First-principles data

Crystal & Symmetry & System & Functional & Remark & Isotropic hyperfine parameter a for ²⁷Al [MHz] & ²⁷Al dipolar hyperfine coupling b (A∥ = a_iso + 2b) [MHz] \\
\hline
wurtzite aluminum nitride & P6₃mc, #186 & Sc at the Al position next to O at the N position, charge 0, spin 1/2, about C1 symmetry, nucleus: Al with 3 N at 1.89 to 1.92 Å and 1 O at 1.96 Å, 2.94 Å from the atom with the most spin & r2SCAN on HSE06 geometries & the isotropic part lacks core polarization & 116 & 15.1 \\